Density, by material and method

RbCdBr3 (Pnma). Calculations give 4.71 g/cm³ with HSEsol, 4.73 g/cm³ with r2SCAN+rVV10, 4.3 g/cm³ with GGA-PBE and 4.54 g/cm³ with r²SCAN. Experiment gives 4.68 g/cm³ (NH4CdCl3 type).

H2Si2O3 (R-3). Calculations give 2.06 g/cm³ with r2SCAN+D4, 2.09 g/cm³ with r2SCAN+rVV10 and 2.108 g/cm³ with r2SCAN+D3(BJ). Measurements give 1.88 g/cm³ (293 K).

HgCd(SCN)4 (I-4). Calculations give 3.16 g/cm³ with r²SCAN. In the lab it is 3.25 g/cm³ (calculated from X-ray cell) and 3.3 g/cm³ (single crystal, measured density).

orthopyroxene-type CoSiO3. Calculations give 4.21 g/cm³ with r2SCAN+U, 4.25 g/cm³ with r²SCAN and 4.16 g/cm³ with HSE. Experiment gives 4.222 g/cm³ (orthopyroxene).

Rh2(SO4)3 (R-3). Calculations give 3.88 g/cm³ with r²SCAN, 3.95 g/cm³ with r2SCAN+rVV10 and 3.87 g/cm³ with HSE. Measurements give 3.94 g/cm³.

FeB (Pnma). Calculations give 7.156 g/cm³ with GGA-PBEsol and 7.356 g/cm³ with DFT-LDA. In the lab it is 6.75 g/cm³.

Gd3CuSnS7 (P63). Calculations give 5.57 g/cm³ with r²SCAN. In the lab it is 5.69 g/cm³ (hexagonal, calculated from X-ray cell).

RhSbS (P213). Calculations give 7.63 g/cm³ with r²SCAN, 7.71 g/cm³ with r2SCAN+rVV10, 8.1 g/cm³ with HSE06+D3, 7.72 g/cm³ with r2SCAN+D4 and 7.815 g/cm³ with HSE. In the lab it is 7.79 g/cm³ (pyrite type, 298 K, ordered, X-ray density).